Formula & Symmetry & Functional & Remark & Result \\
\hline
PbGe7 & P-43m & r2SCAN+rVV10 & - & particle elongation (Gibbs–Wulff construction) 1; flatness of the crystal's equilibrium form 1; average surface energy of the equilibrium crystal shape 0.96 J/m²; formation energy at a particle size of 5 nm 0.296 eV/atom; Wulff shape sphericity Ψ 0.98; relative area of the {100} form in the equilibrium morphology 8 % \\
Ba3Cu2O5 & Immm & r2SCAN meta-GGA & - & particle elongation (Gibbs–Wulff construction) 1.14; flatness of the crystal's equilibrium form 1.445; dominant facet family's share of the equilibrium crystal shape (ECS) area 41 %; average surface energy of the equilibrium crystal shape 0.61 J/m²; formation energy at a particle size of 5 nm -1.946 eV/atom; Wulff shape sphericity Ψ 0.86 \\
MnCo5Ga2 & I4/mmm & r2SCAN meta-GGA & - & particle elongation (Gibbs–Wulff construction) 1.03; flatness of the crystal's equilibrium form 1; average surface energy of the equilibrium crystal shape 2.04 J/m²; formation energy at a particle size of 5 nm 0.045 eV/atom; Wulff shape sphericity Ψ 0.95 \\
Cu2C3S3 & P-1 & r2SCAN+rVV10 & - & particle elongation (Gibbs–Wulff construction) 1.05; flatness of the crystal's equilibrium form 2.2; dominant facet family's share of the equilibrium crystal shape (ECS) area 32 %; average surface energy of the equilibrium crystal shape 0.49 J/m²; formation energy at a particle size of 5 nm 0.095 eV/atom; Wulff shape sphericity Ψ 0.80 \\
Gd10S19 & P4_2/n & r2SCAN meta-GGA & - & particle elongation (Gibbs–Wulff construction) 1; flatness of the crystal's equilibrium form 1.14; dominant facet family's share of the equilibrium crystal shape (ECS) area 25 %; average surface energy of the equilibrium crystal shape 0.72 J/m²; formation energy at a particle size of 5 nm -1.931 eV/atom \\
YAlTeO6 & P-31c & r2SCAN meta-GGA & - & particle elongation (Gibbs–Wulff construction) 1.01; flatness of the crystal's equilibrium form 1; dominant facet family's share of the equilibrium crystal shape (ECS) area 63 %; average surface energy of the equilibrium crystal shape 1.38 J/m²; formation energy at a particle size of 5 nm -2.490 eV/atom; Wulff shape sphericity Ψ 0.937 \\
As2Se & P-3m1 & r2SCAN+D4 & - & particle elongation (Gibbs–Wulff construction) 1; dominant facet family's share of the equilibrium crystal shape (ECS) area 57 %; Wulff shape sphericity Ψ 0.77 \\
orthorhombic MnFeP & Pnma & r2SCAN meta-GGA & - & particle elongation (Gibbs–Wulff construction) 1.06; flatness of the crystal's equilibrium form 1.01; dominant facet family's share of the equilibrium crystal shape (ECS) area 47 %; average surface energy of the equilibrium crystal shape 1.66 J/m²; formation energy at a particle size of 5 nm -0.348 eV/atom; Wulff shape sphericity Ψ 0.95 \\
Ta5S2 & I4/mmm & r2SCAN+rVV10 & - & particle elongation (Gibbs–Wulff construction) 1; flatness of the crystal's equilibrium form 5.38; dominant facet family's share of the equilibrium crystal shape (ECS) area 72 %; average surface energy of the equilibrium crystal shape 0.87 J/m²; formation energy at a particle size of 5 nm -0.424 eV/atom; Wulff shape sphericity Ψ 0.60 \\
Y3CuO6 & P-1 & r2SCAN meta-GGA & - & particle elongation (Gibbs–Wulff construction) 1.1; flatness of the crystal's equilibrium form 1.2; dominant facet family's share of the equilibrium crystal shape (ECS) area 34 %; average surface energy of the equilibrium crystal shape 1.17 J/m²; formation energy at a particle size of 5 nm -2.940 eV/atom; Wulff shape sphericity Ψ 0.87 \\
Nb2InB & P6_3/mmc & r2SCAN meta-GGA & - & particle elongation (Gibbs–Wulff construction) 1; flatness of the crystal's equilibrium form 1.037; dominant facet family's share of the equilibrium crystal shape (ECS) area 37 %; average surface energy of the equilibrium crystal shape 2.15 J/m²; formation energy at a particle size of 5 nm -0.189 eV/atom; Wulff shape sphericity Ψ 0.93 \\
Rb2CO3 & P21/c & r2SCAN meta-GGA & - & particle elongation (Gibbs–Wulff construction) 1.167; flatness of the crystal's equilibrium form 1.26; dominant facet family's share of the equilibrium crystal shape (ECS) area 28 %; average surface energy of the equilibrium crystal shape 0.28 J/m²; formation energy at a particle size of 5 nm -1.842 eV/atom; Wulff shape sphericity Ψ 0.90 \\
ordered Ga0.5Al1.5O3 & P-1 & r2SCAN meta-GGA & - & particle elongation (Gibbs–Wulff construction) 1.4; flatness of the crystal's equilibrium form 1.33; dominant facet family's share of the equilibrium crystal shape (ECS) area 42 %; average surface energy of the equilibrium crystal shape 1.108 J/m²; formation energy at a particle size of 5 nm -2.894 eV/atom; Wulff shape sphericity Ψ 0.82 \\
Ti4RuHg & P4/mmm & r2SCAN meta-GGA & - & particle elongation (Gibbs–Wulff construction) 1; flatness of the crystal's equilibrium form 1.26; dominant facet family's share of the equilibrium crystal shape (ECS) area 24.7 %; average surface energy of the equilibrium crystal shape 1.83 J/m²; formation energy at a particle size of 5 nm -0.099 eV/atom; Wulff shape sphericity Ψ 0.94 \\
Rb2CuTaS4 & Fddd & r2SCAN+rVV10 & - & particle elongation (Gibbs–Wulff construction) 2.53; flatness of the crystal's equilibrium form 1.214; dominant facet family's share of the equilibrium crystal shape (ECS) area 44 %; average surface energy of the equilibrium crystal shape 0.29 J/m²; formation energy at a particle size of 5 nm -1.196 eV/atom; Wulff shape sphericity Ψ 0.81 \\
MnNi7As2 & I4/mmm & r2SCAN meta-GGA & with most of the surface rearranged & particle elongation (Gibbs–Wulff construction) 1; flatness of the crystal's equilibrium form 1.052; average surface energy of the equilibrium crystal shape 1.47 J/m²; formation energy at a particle size of 5 nm -0.036 eV/atom; Wulff shape sphericity Ψ 0.94 \\